Computed values

[LAK on r2SCAN geometries] low-density non-crystalline InGaZnO₄ (mass density 4.75 g/cm³), O atom (bonded to 1 In and 2 Zn; 2.92 Å from the defect) at interstitial H (charge -1; as H on metal; nearest metals Ga at 1.6 Å, In at 2.2 Å, Zn at 3.5 Å, Zn at 3.8 Å and In at 4.0 Å) (remark: such values missed their lab check; a learned potential made the glass; usually not the lowest form at this charge): oxygen-17 quadrupolar coupling C_Q = 2.61 MHz